Computed values

- Ge(100)-p(2×2) + 6.3 HCl/nm², adsorbed on the bare buckled-dimer surface, 1.28 nm² supercell: r2SCAN+rVV10 (remark: a rebuilt layer, which a real surface needn't reach) mean Bader charge before modification of surface Ge bonded to 1 Cl of the added atoms 0.06 e, mean Bader charge of surface Ge bonded to 1 added Cl, after modification 0.48 e, initial mean bond distance to back-bonded Ge neighbours, intact bonds, for surface Ge that takes up 1 added Cl 2.494 Å, mean Ge–Ge back-bond length after modification, intact back bonds of surface Ge bonded to 1 added Cl 2.462 Å
- ZrO2 in the polar orthorhombic Pca2_1 structure with Al replacing 3.12% and Gd replacing 3.12% of the cations, charge-balanced by vacancies on 1.56% of the O sites, unstressed, a single quasi-random Zr30AlGdO63 supercell, uniform P reversal in which polar and spacer layers trade places: r2SCAN+rVV10 (remark: 4f levels left out) volume per cation site at the transition state 34.30 Å³, calculated energy gap (at the transition state) 4.14 eV
- reaction Ru(Me-amd)2(CO)* → Ru(Me-amd)(CO)* + Me-amd* on Ru(0001), Me-amd: N,N'-dimethylacetamidinate: optB88-vdW//rev-vdW-DF2 (remark: this method puts whole depositions too far uphill) ΔE of reaction with adsorbates at infinite separation -0.38 eV
- Si-C bond breaking by HF2⁻ in the water-solvated Si(OH)2F-CH3 cluster model of a low-permittivity organosilicate, with 3 extra water molecules treated explicitly, 1 mol L⁻¹ etchant, direct pathway involving no adduct: r2SCAN-D4/SMD//B3LYP-D4 (remark: this method missed its lab check) ΔG(separated reactants → reactant complex) at 25 °C 1.3 kJ mol⁻¹, Gibbs energy of the transition state relative to the separated reactants (Si-F forms, Si-C breaks and H transfer, 25 °C) 126.7 kJ/mol, ΔG(separated reactants → product complex) at 25 °C -103.5 kJ mol⁻¹
- elementary step CH2NH2* → CH2NH* + H* on the N-terminated (10-11) surface of ε-phase TaN: RPBE//rev-vdW-DF2 (remark: not checked against measurements) ΔE of reaction with adsorbates at infinite separation -1.11 eV
- polar Pca2₁ phase of Hf0.5Zr0.5O2 with 6.25 cat.% Cd and compensating vacancies on 3.12% of O sites, σ = 0, Hf15Zr15Cd2O62 SQS (one configuration), homogeneous P reversal through Pbcm, O anions traversing the metal planes: r2SCAN+rVV10 (remark: this method missed its lab check; real films switch at far lower fields) E_c,int from the path's maximum slope, forward direction 17.4 MV/cm, intrinsic coercive field for backward switching, from the steepest slope of the energy path 17.3 MV/cm
- m-HfO2, nearest-neighbor In_Hf–V_O pair, q = +1, 3-fold coordinated O site, host O–Hf bond lengths 2.04–2.14 Å: r2SCAN meta-GGA O Bader charge averaged over 3 atoms located 3.1 Å from the center of the defect -1.32 e, O Bader charge averaged over 2 atoms located 3.2 Å from the center of the defect -1.36 e, net Bader charge of one hafnium atom located 3.2 Å from the centre of the defect 2.61 e, net Bader charge of one oxygen atom located 3.3 Å from the centre of the defect -1.36 e, net Bader charge of one oxygen atom located 4.1 Å from the centre of the defect -1.36 e, net Bader charge of one hafnium atom located 4.4 Å from the centre of the defect 2.66 e
- gas-phase ion-pair formation e⁻ + PH(NMe2) → PH⁻ + NMe2⁺ + e⁻: r2SCAN-D4//ωB97X-D3(BJ) (remark: not checked against measurements; a ground state's spin is unsure; the ion is taken intact, though it has a lower isomer) thermochemical threshold at 0 K 10.37 eV